Task: estimate the r2SCAN ΔSCF result for a Si atom (bonded to 4 O at 1.58 to 1.69 Å; bonded to the added O; 2.8 Å into the amorphous SiO2 from the electrode's outer plane) at interstitial O (1.8 Å into the amorphous SiO2 from the electrode's outer plane) in a stack of amorphous SiO$_{2}$ sandwiched between TiN(001) electrodes with 1.7 additional O atoms/nm² (remark: atoms' shifts narrowly missed their lab check; one small model of the interface; the oxide's binding energies are probably too high).
Answer: Si 2p CEBE (zero at E$_{F}$, scale calibrated to one measured line) 103.09 eV

Q: What does LAK ΔSCF on r2SCAN geometries give for an added Si atom (bonded to 1 C at 1.99 Å, 2 Al at 2.72 to 2.73 Å and 1 Hf at 3.22 Å; in the electrode's outer plane) at Si on Ti's site (in the electrode's outer plane) in a stack of monoclinic HfO2(001) between Ti3AlC(001) electrodes (remark: atoms' shifts narrowly missed their lab check; one small model of the interface; atoms move off their sites; the stack's own moments are left out; the oxide's binding energies are probably too high)?
A: The Si 2p CEBE (zero at E$_{F}$, scale calibrated to one measured line) is 100.03 eV.